Calculated properties

Task: estimate the vdW-DF-C09 result for ScKPo₂ (P6₃/mmc).
Answer: calculated band gap 0.54 eV

Task: estimate the r²SCAN result for Ga₄PSb₃ (P3m1) (using the In₄PSb₃ cell parameters).
Answer: lowest zone-center optical phonon frequency (negative if imaginary) 40.33 cm⁻¹